DFT results

interstitial H in amorphous InGaZnO4 (cooled at 270 K/ps), 168-atom sample no. 2, Fermi level at the conduction band minimum, against ½H2; HISS (remark: a learned potential made the glass; not checked against measurements; includes a lasting rearrangement of the glass); E$_{form}$ at the most stable site (OH beside 2 trapped e⁻, q = -1): -0.35 eV
step in which adsorbed IrF$_2$ and adsorbed H react to give adsorbed IrF and adsorbed HF on Ir(211); rev-vdW-DF2 (remark: this method missed its lab check); energy barrier measured from the isolated adsorbed reactants: 0.66 eV
W [Im-3m], under a constant hydrostatic tension of 2 GPa, in tension along [100], other stresses relaxed, stress and strain counted from the hydrostatic state; DFT (PBEsol); true stress in tension at 15% strain: 29.4 GPa; true stress in tension at 16.2% strain: 29.0 GPa; true stress in tension at 17.5% strain: 27.8 GPa
gas-phase ion-pair formation e⁻ + MoO2Cl(OMe) → MoOCl(OMe)⁺ + O⁻ + e⁻; r2SCAN-D4//ωB97X-D3(BJ) (remark: not checked against measurements); thermodynamic threshold energy at 0 K: 13.11 eV